{"formula": "Ga2InMg5", "sg": "Imm2", "xc": "r2SCAN meta-GGA", "C44 [GPa]": 20.8, "C55 [GPa]": 30.2, "C66 [GPa]": 19.2}